DFT results

Cd5OS4 (I-4m2) | r2SCAN meta-GGA | CBM effective mass 0.14 mₑ
rock-salt MgTe | r2SCAN meta-GGA (remark: doubtful) | CBM effective mass 0.23 mₑ
MgSn5Te6 (C2/m, no. 12) | vdW-DF3-opt1 (remark: doubtful: the gap is so narrow that the bands may be inverted) | CBM effective mass 0.21 mₑ
SbSeCl (C2/m), sheet, 1 layer | rVV10 (remark: doubtful) | CBM effective mass 0.26 mₑ
CsRb2Ag3P2 (R-3m, no. 166) | DFT-LDA | CBM effective mass 0.26 mₑ
WMoS2Se2 (Pmc21), sheet, 2 layers | vdW-DF3-opt2 (remark: doubtful) | CBM effective mass 0.65 mₑ
CdHg2SeTe2 (C2, no. 5) | DFT (PBEsol) | CBM effective mass 0.49 mₑ
Sn2PtS5Se (Cm, no. 8) | HSE06+D3(BJ) | CBM effective mass 0.73 mₑ
K4CuAgSb2 (C2/m, no. 12) | DFT-LDA | CBM effective mass 0.35 mₑ
ZnCd3Hg2S6 (P1, no. 1) | DFT-LDA | CBM effective mass 0.06 mₑ
MgBiO3 (R-3) | MS0 | CBM effective mass 0.63 mₑ
InPbClI2 (Cmcm) | rVV10 (remark: doubtful) | CBM effective mass 0.40 mₑ
Si2Sb2Te3S3 (P1, no. 1) | r2SCAN+D3(BJ) (remark: doubtful) | CBM effective mass 0.37 mₑ
Zr2TiSnO8 (Pmma, no. 51) | DFT (PBEsol) | CBM effective mass 0.93 mₑ
Cd2GeSiP4 (I-4) | r2SCAN meta-GGA | CBM effective mass 0.26 mₑ
Cd3Zn2SeTe4 (Imm2, no. 44) | WC | CBM effective mass 0.06 mₑ
BaSr2TaN3 (Amm2, no. 38) | LAK | CBM effective mass 0.70 mₑ
Y3Sc2InN6 (C2/m, no. 12) | r2SCAN+D3(BJ) (remark: doubtful) | CBM effective mass 0.34 mₑ
KLiCu2Br4 (I222, no. 23) | vdW-DF3-opt2 | CBM effective mass 0.49 mₑ
zircon-type ScAsO4 | DFT (PBEsol) | CBM effective mass 0.50 mₑ
GaBiTe2 (R-3m, no. 166) | TASK | CBM effective mass 0.05 mₑ
Y4N2SSe2 (C2/m, no. 12) | DFT (PBEsol) | CBM effective mass 0.68 mₑ
BaPb2Sc4O9 (R-3m, no. 166) | r2SCAN meta-GGA | CBM effective mass 0.37 mₑ
SrLaAgSTe2 (Cmcm) | WC | CBM effective mass 0.58 mₑ